Computed values

ordered Sn$_3$Te$_{0.5}$Se$_{0.5}$ in Pmm2 by HSE (remark: doubtful) => electronic density of states near the Fermi level (within about 0.4 eV) 0.377 states/eV per atom
Ba$_3$RuFe$_2$Se$_9$ in P$\bar{3}$m1 by LDA => calculated VBM–CBM gap 0.00 eV
Rb$_2$CuAuCl$_2$Br$_4$ in I4/mmm, at 0.5 gigapascals by HSE => lattice constant a 7.554 Å, unit-cell edge length c 10.77 Å, ρ 4.441 g/cc, average nearest-neighbour interatomic distance 2.634 Å, volumetric change -3.750 %
Ga2IBr in C2/m, -1.6% biaxial strain in the (001) plane by HSE06+D3 => longest Br bond length in the first coordination shell 2.554 Å, (001) out-of-plane strain 2.352 %
Rh$_3$CuAl$_4$ in Pmmm by HSE => electronic density of states near the Fermi level (within about 0.2 eV) 0.292 states/eV per atom
C$_3$H$_6$N$_8$ in P$\bar{1}$, (001) plane strained biaxially by +1% by r2SCAN+D3(BJ) => calculated direct gap E$_g$,dir 4.404 eV
Au$_2$AgIn in I4/mmm, in the unit cell of Au$_2$CuIn by r²SCAN => electronic density of states near the Fermi level (within about 0.2 eV) 0.252 states/eV per atom, Fermi-surface average of v$_F$ 14.62 10⁵ m/s
C$_5$H$_5$NO$_3$S in P2$_1$/c by HSE06+D3(BJ) (remark: without LO-TO splitting) => ω$_{max}$(Γ) 3274 1/cm
Cs$_2$Hg$_2$Se$_3$ in C2/m by PET-OMAD-S (machine-learned potential) => bulk modulus B$_0$ 19 GPa
SrBi$_2$Se$_6$ in P$\bar{3}$1m by r²SCAN => V/N 31.8 Å³ per atom
K$_2$TlPO$_4$ in Imm2, (001) in-plane biaxial strain of +1.5%, no out-of-plane cell relaxation by GGA-PBEsol (remark: doubtful) => harmonic average of the effective mass of holes over crystal directions 1.378 m₀
La6Sn3S2 in I4/mmm by r²SCAN => formation energy per atom -1.24 eV per atom